{"formula": "CrVSe2Te2", "sg": "P-6m2", "case": "-3% biaxial strain in the (0001) plane", "xc": "rev-vdW-DF2", "unit cell dimension a [Å]": 3.261, "length of lattice vector c [Å]": 13.63, "mass density [g/cm3]": 6.827, "mean NN distance [Å]": 2.555, "shortest bond length from Se to its first coordination sphere [Å]": 2.441, "longest Se–neighbour distance in the first coordination sphere [Å]": 2.441}